monoclinic Ca7MgV8O16 (space group #12), window: 50 270
functional: HSE
ν of the strongest IR band within 50–270 cm⁻¹ at the HSE06 level: 217 cm-1
HSE06 infrared intensity of the strongest line in the 50–270 cm⁻¹ range: 253 km/mol per formula unit
HSE06 summed intensity of all IR-active modes within 50–270 cm⁻¹ per unit volume: 2.32 km/mol per Å³
intensity of the strongest IR band between 50 and 270 cm⁻¹ relative to the total intensity of the whole IR spectrum (HSE06): 1 %
highest zone-centre vibrational wavenumber from HSE06, excluding the LO shift: 548 cm-1